DFT results

yttrium oxide [Pbcn] was studied in LDA (remark: doubtful: it includes the strain energy of another functional's geometry), where its E − E(Ia-3) equals 60.78 meV/atom.